Simulation summary

molybdenum (Mo) in Im-3m, #229, C at a vacancy trap site, vacancies in thermal equilibrium, CH4 and H2 partial pressures of 1 bar each, neglecting compound formation
functional: RPBE on rescaled r2SCAN geometries
remark: not checked against measurements
log10 of the solubility in C atoms per host atom (100 °C): -42.5
log10 of the solubility in C atoms per host atom (400 °C): -20.9
log10 of the solubility in C atoms per host atom (800 °C): -10.6

ruthenium monoaluminide (RuAl) in Pm-3m, #221, carbon at an interstitial site, in 1 bar CH4 + 1 bar H2, provided no compound precipitates
functional: r2SCAN+rVV10 on rescaled r2SCAN geometries
remark: not checked against measurements
log10 of the solubility in C atoms per host atom (100 °C): -22.1
log10 of the solubility in C atoms per host atom (400 °C): -9.9
log10 of the solubility in C atoms per host atom (800 °C): -4.0

wolfram (W) in Im-3m, #229, C at a vacancy trap site, vacancies in thermal equilibrium, CH4 and H2 partial pressures of 1 bar each, neglecting compound formation
functional: RPBE on rescaled r2SCAN geometries
remark: not checked against measurements
log10 of the solubility in C atoms per host atom (100 °C): -50.4
log10 of the solubility in C atoms per host atom (400 °C): -25.3
log10 of the solubility in C atoms per host atom (800 °C): -13.4

Ti in P63/mmc, C trapped at a vacancy, vacancies in equilibrium, under 1 bar each of CH4 and H2, if no compound forms
functional: PBEsol on rescaled r2SCAN geometries
remark: not checked against measurements; a site further from the vacancy may bind it more
log10 of the solubility in C atoms per host atom (100 °C): -14.0
log10 of the solubility in C atoms per host atom (400 °C): -5.1

rhodium aluminide (RhAl) in Pm-3m, #221, carbon at an interstitial site, in 1 bar CH4 + 1 bar H2, provided no compound precipitates
functional: r²SCAN
remark: not checked against measurements
log10 of the solubility in C atoms per host atom (100 °C): -68.2
log10 of the solubility in C atoms per host atom (400 °C): -35.5
log10 of the solubility in C atoms per host atom (800 °C): -20.0

OsAl in Pm-3m, #221, carbon at an interstitial site, in 1 bar CH4 + 1 bar H2, provided no compound precipitates
functional: RPBE on rescaled r2SCAN geometries
remark: not checked against measurements
log10 of the solubility in C atoms per host atom (100 °C): -30.1
log10 of the solubility in C atoms per host atom (400 °C): -14.3
log10 of the solubility in C atoms per host atom (800 °C): -6.8

dititanium nitride (Ti2N) in P42/mnm, #136, carbon at an interstitial site, kick-out configuration with C on the N site, in equilibrium with 1 bar CH4 and 1 bar H2, provided no compound precipitates
functional: r2SCAN+rVV10 on rescaled r2SCAN geometries
remark: not checked against measurements; the lowest interstitial has a host atom off its site, which may take a high barrier to reach; in the undisturbed crystal it would dissolve less, bind to vacancies much more strongly and perhaps move faster; beyond the dilute limit, so only a formal value
log10 of the solubility in C atoms per host atom (100 °C): 2.5
log10 of the solubility in C atoms per host atom (400 °C): 3.9
log10 of the solubility in C atoms per host atom (800 °C): 4.9

elemental iron (Fe) in Im-3m, #229, carbon at an interstitial site, FM, p(CH4) = p(H2) = 1 bar, compound formation neglected
functional: RPBE
remark: this method missed its lab check on heats of solution
log10 of the solubility in C atoms per host atom (100 °C): -15.6
log10 of the solubility in C atoms per host atom (400 °C): -6.1

Co in Fm-3m, interstitial C, ferromagnetic, under 1 bar each of CH4 and H2, if no compound forms
functional: RPBE
remark: this method missed its lab check on heats of solution
log10 of the solubility in C atoms per host atom (100 °C): -16.2
log10 of the solubility in C atoms per host atom (400 °C): -6.7
log10 of the solubility in C atoms per host atom (800 °C): -2.0

copper dialuminide (CuAl2) in I4/mcm, #140, carbon at an interstitial site, in 1 bar CH4 + 1 bar H2, provided no compound precipitates
functional: r²SCAN
remark: not checked against measurements
log10 of the solubility in C atoms per host atom (100 °C): -23.1
log10 of the solubility in C atoms per host atom (400 °C): -10.7
log10 of the solubility in C atoms per host atom (800 °C): -4.7

Ni in Fm-3m, interstitial C, ferromagnetic, under 1 bar each of CH4 and H2, if no compound forms
functional: RPBE
remark: this method missed its lab check on heats of solution
log10 of the solubility in C atoms per host atom (100 °C): -17.7
log10 of the solubility in C atoms per host atom (400 °C): -7.5
log10 of the solubility in C atoms per host atom (800 °C): -2.6

TiSi2 in Fddd, interstitial C, under 1 bar each of CH4 and H2, if no compound forms
functional: RPBE on rescaled r2SCAN geometries
remark: not checked against measurements
log10 of the solubility in C atoms per host atom (100 °C): -35.6
log10 of the solubility in C atoms per host atom (400 °C): -17.4
log10 of the solubility in C atoms per host atom (800 °C): -8.7

titanium monosilicide (TiSi) in Pnma, #62, carbon at an interstitial site, in 1 bar CH4 + 1 bar H2, provided no compound precipitates
functional: r2SCAN+rVV10 on rescaled r2SCAN geometries
remark: not checked against measurements
log10 of the solubility in C atoms per host atom (100 °C): -28.3
log10 of the solubility in C atoms per host atom (400 °C): -13.3
log10 of the solubility in C atoms per host atom (800 °C): -6.1

V in Im-3m, C trapped at a vacancy, vacancies in equilibrium, under 1 bar each of CH4 and H2, if no compound forms
functional: r2SCAN+rVV10 on rescaled r2SCAN geometries
remark: not checked against measurements; run without spin, though r2SCAN would give the crystal moments
log10 of the solubility in C atoms per host atom (100 °C): -19.2
log10 of the solubility in C atoms per host atom (400 °C): -7.7
log10 of the solubility in C atoms per host atom (800 °C): -2.2

scandium trialuminide (Al3Sc) in Pm-3m, #221, carbon at an interstitial site, in 1 bar CH4 + 1 bar H2, provided no compound precipitates
functional: PBEsol on rescaled r2SCAN geometries
remark: not checked against measurements
log10 of the solubility in C atoms per host atom (100 °C): -21.5
log10 of the solubility in C atoms per host atom (400 °C): -9.7
log10 of the solubility in C atoms per host atom (800 °C): -4.0

iridium (Ir) in Fm-3m, #225, C at a vacancy trap site, vacancies in thermal equilibrium, CH4 and H2 partial pressures of 1 bar each, neglecting compound formation
functional: PBEsol on rescaled r2SCAN geometries
remark: not checked against measurements
log10 of the solubility in C atoms per host atom (100 °C): -52.4
log10 of the solubility in C atoms per host atom (400 °C): -26.4
log10 of the solubility in C atoms per host atom (800 °C): -14.1